DFT results

Q: What does HSE06 give for In4Al2NSbAs4 (space group Pm) (+1.5% uniaxial strain along [100])?
A: The energy difference ΔE with respect to the unstrained lattice is 1.513 meV atom⁻¹ and the σ (uniaxial, tension positive) is 1.251 GPa.